{"formula": "Zn2VNb3C2", "sg": "No. 156", "xc": "PBEsol", "density of states within about 0.2 eV of the Fermi level [states/eV per atom]": 0.457, "shear modulus (Hill average) [GPa]": 98.62, "Young's modulus (Hill average) [GPa]": 248.3, "elastic constant C11 [GPa]": 313.7, "elastic constant C12 [GPa]": 108.1, "elastic constant C13 [GPa]": 115.8}
{"formula": "GaMoTi2", "sg": "No. 225", "xc": "SCAN", "density of states within about 0.2 eV of the Fermi level [states/eV per atom]": 0.597, "mean Fermi velocity [10⁵ m/s]": 3.565}
{"formula": "Zr2CO", "sg": "No. 123", "xc": "HSE06", "density of states within about 0.2 eV of the Fermi level [states/eV per atom]": 0.310, "mean Fermi velocity [10⁵ m/s]": 8.623, "shear modulus (Hill average) [GPa]": 149.2, "Young's modulus (Hill average) [GPa]": 370.6, "elastic constant C11 [GPa]": 418.3, "elastic constant C12 [GPa]": 201.0}
{"formula": "Al3Hf4", "sg": "No. 191", "xc": "r2SCAN", "density of states within about 0.2 eV of the Fermi level [states/eV per atom]": 0.358}
{"formula": "Ga2Co3Ge", "sg": "No. 65", "xc": "PBEsol+SOC", "density of states within about 0.2 eV of the Fermi level [states/eV per atom]": 0.498, "largest spin moment on one atom [μB]": 0.526, "largest orbital moment on one atom, in size [μB]": 0.024}
{"formula": "cubic perovskite CaNbO3", "sg": "Pm-3m", "xc": "HSE06", "density of states within about 0.2 eV of the Fermi level [states/eV per atom]": 0.201, "shear modulus (Hill average) [GPa]": 74.98, "Young's modulus (Hill average) [GPa]": 199.9, "elastic constant C11 [GPa]": 410.9, "elastic constant C12 [GPa]": 93.22, "elastic constant C44 [GPa]": 42.96}
{"formula": "Al7AuLa2", "sg": "No. 99", "xc": "LDA", "remark": "doubtful: the average over energy may be far from the value at the Fermi level itself, and can even change the other way", "density of states within about 0.2 eV of the Fermi level [states/eV per atom]": 0.394}
{"formula": "W2Ge", "sg": "No. 164", "xc": "HSE06", "density of states within about 0.2 eV of the Fermi level [states/eV per atom]": 0.408, "mean Fermi velocity [10⁵ m/s]": 7.762}
{"formula": "ScPdAg", "sg": "Cmcm", "xc": "r2SCAN+SOC", "density of states within about 0.2 eV of the Fermi level [states/eV per atom]": 0.463}
{"formula": "Pd2InAu", "sg": "No. 123", "xc": "PBEsol", "density of states within about 0.2 eV of the Fermi level [states/eV per atom]": 0.297, "elastic constant C11 [GPa]": 162.0, "elastic constant C12 [GPa]": 173.5, "elastic constant C13 [GPa]": 145.5, "elastic constant C33 [GPa]": 227.0, "elastic constant C44 [GPa]": 65.79}
{"formula": "InCuNiHf", "sg": "No. 216", "case": "-3% (001) biaxial strain", "xc": "r2SCAN", "density of states within about 0.2 eV of the Fermi level [states/eV per atom]": 0.400, "mean Fermi velocity [10⁵ m/s]": 4.286, "energy relative to the unstrained cell [meV/atom]": 13.16, "mean in-plane stress, positive in tension [GPa]": -4.764}
{"formula": "α-Sr2VO4", "sg": "I4/mmm", "case": "+2% biaxial strain in the (001) plane", "xc": "r2SCAN+SOC", "density of states within about 0.2 eV of the Fermi level [states/eV per atom]": 0.396, "largest spin moment on one atom [μB]": 0.995, "largest orbital moment on one atom, in size [μB]": 0.037}
{"formula": "InAl5", "sg": "Pmmm", "xc": "LDA", "remark": "doubtful", "density of states within about 0.2 eV of the Fermi level [states/eV per atom]": 0.388}
{"formula": "Hg2Sn2STe2Se", "sg": "No. 6", "xc": "vdW-DF2", "remark": "doubtful: it relaxed to a cell whose proportions differ from the given one's by over 8%", "density of states within about 0.2 eV of the Fermi level [states/eV per atom]": 0.439}
{"formula": "tricopper antimonide", "sg": "No. 139", "xc": "r2SCAN+rVV10", "density of states within about 0.2 eV of the Fermi level [states/eV per atom]": 0.349, "mean Fermi velocity [10⁵ m/s]": 8.930}
{"formula": "Mo4CoNb", "sg": "No. 35", "case": "+2.4% (001) biaxial strain", "xc": "HISS", "density of states within about 0.2 eV of the Fermi level [states/eV per atom]": 0.427, "energy relative to the unstrained cell [meV/atom]": 20.54, "mean in-plane stress, positive in tension [GPa]": 9.034}
{"formula": "Ru3Pt", "sg": "Pm-3m", "xc": "MS-B86bl", "density of states within about 0.2 eV of the Fermi level [states/eV per atom]": 0.939, "mean Fermi velocity [10⁵ m/s]": 6.282}
{"formula": "CoRh", "sg": "Amm2", "xc": "AM05", "density of states within about 0.2 eV of the Fermi level [states/eV per atom]": 1.454, "spin polarisation near the Fermi level [%]": 13.82, "largest spin moment on one atom [μB]": 1.702}
{"formula": "AlFeMnMo", "sg": "No. 99", "xc": "HSE06", "density of states within about 0.2 eV of the Fermi level [states/eV per atom]": 0.197, "mean Fermi velocity [10⁵ m/s]": 4.031, "shear modulus (Hill average) [GPa]": 157.8, "Young's modulus (Hill average) [GPa]": 387.0, "elastic constant C11 [GPa]": 470.3, "elastic constant C12 [GPa]": 137.0}
{"formula": "Ti2CaN3", "sg": "No. 71", "xc": "HSE06", "density of states within about 0.2 eV of the Fermi level [states/eV per atom]": 0.295, "shear modulus (Hill average) [GPa]": 107.2, "Young's modulus (Hill average) [GPa]": 269.9, "Poisson's ratio (Hill average)": 0.258, "longitudinal speed of sound in a polycrystal [km/s]": 8.854, "transverse speed of sound in a polycrystal [km/s]": 5.054}
{"formula": "WTa", "sg": "No. 65", "xc": "r2SCAN", "density of states within about 0.2 eV of the Fermi level [states/eV per atom]": 0.738, "mean Fermi velocity [10⁵ m/s]": 6.535, "Drude plasma energy (mean over directions) [eV]": 7.774, "resistivity times mean free path, ρλ (mean over directions) [10⁻¹⁶ Ω m²]": 6.392}
{"formula": "NbFePb2O6", "sg": "No. 123", "xc": "PBEsol", "density of states within about 0.2 eV of the Fermi level [states/eV per atom]": 0.326, "spin polarisation near the Fermi level [%]": -47.06, "largest spin moment on one atom [μB]": 2.889, "expt.": "PbFe0.5Nb0.5O3 (alloy, rhombohedral perovskite, R3): ordered moment 2.55 μB (polycrystal, for Fe, 4.2 K, neutron diffraction)"}
{"formula": "anti-ThCr2Si2-type BiLa2O2", "case": "-0.8% (001) biaxial strain", "xc": "PBEsol", "density of states within about 0.2 eV of the Fermi level [states/eV per atom]": 0.153, "energy relative to the unstrained cell [meV/atom]": 1.237, "mean in-plane stress, positive in tension [GPa]": -1.116}
{"formula": "NiCoP", "sg": "No. 189", "case": "lattice fixed to that of RhNiP", "xc": "r2SCAN", "density of states within about 0.2 eV of the Fermi level [states/eV per atom]": 0.798, "spin polarisation near the Fermi level [%]": -36.28, "largest spin moment on one atom [μB]": 1.344}